First-principles data

Crystal  Symmetry  Functional  Remark  Formation energy from the elements [eV/atom]
Ba₄SbI₅  Immm  PET-OMAD-S (machine-learned potential)  -  -1.74
SnSi₂C₂  R3m  TM  doubtful: it includes the strain energy of another functional's geometry  0.23
Sc₅In₃  P4/mmm  LDA  doubtful: it includes the strain energy of another functional's geometry  -0.42
LiRuBi₂O₆  R3  HSE06  not the ground state; doubtful: it includes the strain energy of another functional's geometry  -1.25
Zr4CrC2N3  I4mm  MACE-MPA-0 (machine-learned potential)  not the ground state  -1.13
Mg₄Hg₃S₆Se  R3m  SCAN  doubtful: it includes the strain energy of another functional's geometry  -0.99
HgSiSe  P3m1  LDA  doubtful: it includes the strain energy of another functional's geometry  0.00
Hf₂ReS₃Se₃  Cm  r2SCAN+rVV10  -  -1.14